Pd6SnTe2(10-10) slab [P-62m, #189], film 12.9 angstroms in thickness by HSE06 hybrid DFT -> density of states within about 0.2 eV of the Fermi energy 0.298 states/eV per atom
MgLa2Co2 [P4/mbm, #127] by r2SCAN meta-GGA -> calculated bandgap 0.0 eV
Ta3Mo2Fe(110) slab [P4/mmm, #123], film 8.9 angstroms in thickness by HISS (remark: doubtful: it includes the strain energy of another functional's geometry) -> surface formation energy 2.9 J/m2
Cs2PdH4 [P42/mnm], (100) surface, 15.3 Å film by MACE-MPA-0 (machine-learned potential) -> surface formation energy 0.3 J/m2